{"compound": "ferroelectric orthorhombic hafnium oxide", "system": "Sr on the Hf site next to Ti on the Hf site (Sr_{Hf}–Ti_{Hf}), lowest-energy configuration for each charge state", "method": "DD-r2SCAN", "remark": "the pair may not be bound; the supercell may bias an open shell's anisotropy; not checked against measurements", "algebraically smallest eigenvalue of Pij, the elastic dipole tensor, in the -4 charge state with EF at the valence-band edge (positive if the crystal expands) [eV]": 19.2, "P2 (principal elastic dipole components ordered P1 ≤ P2 ≤ P3, positive = expansive), q = -4, EF = E_VBM [eV]": 31.3, "largest elastic dipole eigenvalue at charge -4, Fermi energy at the valence-band maximum (positive if the lattice expands) [eV]": 37.9}